{"formula": "PtAu", "sg": "R-3m", "xc": "r2SCAN", "average volume per atom [A^3/atom]": 16}